Computed values

compound; space group; theory; states at the Fermi level [per eV per atom]
CaYPdCu intermetallic; Amm2; r2SCAN; 0.62
hafnium zirconium oxide (Hf3Zr6O); Cmc21; r2SCAN; 0.54
Mg7Al10 intermetallic; R-3m; r2SCAN; 0.36
La2Ni4InAl intermetallic; P-3m1; r2SCAN; 0.68
NiPd4Ag intermetallic; P4/mmm; r2SCAN; 0.61
barium magnesium germanide (BaMg2Ge2); P4/nmm; r2SCAN; 0.25
RbMg(CO3)2; C2/c; r2SCAN; 0.13
Ca2Ag6Al3; R-3c; r2SCAN; 0.40
Y2Ti4Ga3N3; C2/c; r2SCAN; 0.48
TiTaMo; Cmcm; r2SCAN; 0.99
CaYNi10 intermetallic; Pmmm; r2SCAN; 0.76
yttrium zinc telluride (Y5Zn2Te2); Cmce; r2SCAN+rVV10; 0.63
silver gold fluoride (Ag2AuF6); C2/c; r2SCAN; 0.14
Y3NiAg2In3 intermetallic; P-62m; r2SCAN; 0.59
Ag2Au3Zn2 intermetallic; Immm; r2SCAN; 0.27
CrCo6Al5; Cmmm; r2SCAN; 0.47